Simulation summary

formula	space group	theory	remark	energy of mixing from Ba2AuS2Br and Ba2AuS2Cl in the R-3m structure [meV/atom]
Ba$_4$Au$_2$S$_4$BrCl	P2/m	AM05	doubtful: it includes the strain energy of another functional's geometry	13.98